Computed values

Na$_{2}$MnNiO$_{4}$ (space group No. 119), (100) biaxial strain, ε$_{∥}$ = -2.4%, ε$_{⊥}$ = 0 by PBEsol → magnetic moment 0.43 μB/atom
Co3Cu3Cd2N2 (space group P-4m2), +2.4% biaxial strain in the (001) plane, other dimensions held by HSE03 → magnetic moment 0.47 μB/atom
Co$_{2}$NiIn (space group No. 139) by rSCAN → magnetic moment 0.97 μB/atom
L12 Pt3Mn (space group Pm-3m) by PW91 → magnetic moment 1.08 μB/atom; vs observed: saturation moment per atom 1.03 μB (Cu3Au type, 77 K)